| Formula | Space group | System | Method | Result |
|---|---|---|---|---|
| BaNiZnAs2 | I-4m2 | - | DFT-r2SCAN | electronic density of states near the Fermi level (within about 0.2 eV) 0.596 states/eV per atom; direction-averaged Drude plasma frequency 3.771 eV; unscreened plasma energy in the basal plane 4.125 eV; free-carrier plasma energy in the c direction 2.938 eV; product of resistivity and electron mean free path, averaged over directions 15.21 10⁻¹⁶ Ω m²; ab-plane ρ × λ 12.55 10⁻¹⁶ Ω m² |
| Ag1 Ga1 Zr4 | I422 | uniaxial [100] strain of -2.4%, laterally clamped | r²SCAN+SOC | electronic density of states near the Fermi level (within about 0.2 eV) 1.011 states/eV per atom |
| Cs1 Li2 Rb1 S2 | P4mm | - | DFT-r2SCAN | heat of formation -1.40 eV atom⁻¹ |
| Ag2 Ge1 Li1 | Fm-3m | - | DFT-PBEsol | C44 55.58 GPa; ν (Hill average) 0.349 |